DFT results

RPBE predicts that a lone copper adatom at an A step on Cu(111) whose edge has silver in every second site (remark: the same calculation in r2SCAN+rVV10 missed its lab check on metal adatoms; the added element's arrangement is assumed) has a step-foot adsorption energy, E_ads = E(slab+atom) − E(slab) − E(atom) of -2.728 eV.